Compound & Space group & System & Theory & Remark & Result \\
\hline
Zn2Y2Cu2As3P & Cm & -1% (001) biaxial strain & TASK & - & computed energy band gap 0.28 eV \\
Al3AsTe2 & C2/m & - & HISS & - & volume 22.1 Å³/atom \\
Al2Ga2P2BiSb & Pmm2 & - & PET-OMAD-S (machine-learned potential) & - & heat of formation -0.17 eV/atom \\
Hf4ZrS6Se4 & P3m1 & - & HSE06+D3(BJ) & - & computed smallest direct gap 2.026 eV; orientationally averaged effective hole mass (harmonic average) 0.344 m₀ \\
Cs2MgSiTe4 & I-42m & - & rMS-RPBEl & - & computed energy band gap 2.21 eV \\
BaZnGe & P63/mmc & - & MACE-MPA-0 (machine-learned potential) & without LO-TO splitting & highest-frequency Γ mode without LO–TO splitting 157 cm^-1 \\
ScIn3O6 & R3 & - & DFT (PBEsol) & without LO-TO splitting & highest-frequency Γ mode without LO–TO splitting 604 cm^-1 \\
Be5Zr & P6/mmm & - & hybrid DFT (HSE06) & - & volume 10.3 Å³/atom \\
KRbTl2O2 & Cm & -2.4% (010) biaxial strain, out-of-plane dimension fixed & DFT (r2SCAN) & - & frequency of the lowest Γ-point optical mode (negative values denote imaginary frequencies) 54.03 cm^-1; mean clamped-ion dielectric constant 4.662; static refractive index n(0) averaged over directions 2.159 \\
ZnCd3O4 & Pmmm & - & DFT (r2SCAN) & - & ρ_calc 7.908 g cm⁻³; average nearest-neighbor distance 2.252 Å; lattice parameter a 3.233 Å; b-axis lattice constant 4.635 Å; c-axis lattice parameter 6.540 Å; average Zn-site bond length (6 nearest neighbors) 2.233 Å \\
AgAl6 & C2/m & - & r²SCAN+SOC & - & density of states within about 0.2 eV of the Fermi energy 0.366 states/eV per atom \\
SnHfSiGeO7 & P1 & - & DFT (PBEsol) & - & me* 1.41 m₀ \\
Li2LaYTe4 & P2/m & - & DFT (r2SCAN) & - & orientationally averaged effective hole mass (harmonic average) 0.615 m₀ \\
Pd3In2S2 & R-3m & - & DFT (PBEsol) & - & electrical resistivity at 300 K 53.0 uOhm cm \\
CsAgTe & P-6m2 & - & vdW-DF3-opt2 & - & Debye temperature from elastic wave velocities 160.8 K \\
In2Al2PBi3 & P3m1 & - & DFT (r2SCAN) & without LO-TO splitting & highest-frequency Γ mode without LO–TO splitting 401 cm^-1 \\
Sc3OsRuAu & I4/mmm & - & PET-OMAD-S (machine-learned potential) & - & compression modulus 136 GPa \\
MgHgZn2S4 & I-42m & - & PET-OMat-S (machine-learned potential) & without LO-TO splitting & highest-frequency Γ mode without LO–TO splitting 357 cm^-1 \\
ZrIr5P & P4/mmm & - & DFT (r2SCAN) & - & density of states within about 0.2 eV of the Fermi energy 0.435 states/eV per atom \\
cesium hexachloroantimonate & R-3 & - & DFT-LDA & - & frequency of the lowest Γ-point optical mode (negative values denote imaginary frequencies) 55.22 cm^-1 \\
NaKSe & P4/nmm & - & vdW-DF-cx & - & me* 0.25 m₀ \\
alpha-nickel(II) sulfide & P63/mmc & - & LAK & doubtful: it includes the strain energy of another functional's geometry & energy per atom referenced to the R3m structure 107.1 meV per atom \\
Y6C2NO3 & C2/m & - & r²SCAN+SOC & - & density of states within about 0.4 eV of the Fermi energy 0.135 states/eV per atom \\
ZnSiSe3 & R-3 & - & SevenNet-l3i5 (machine-learned potential) & - & volume 24.0 Å³/atom \\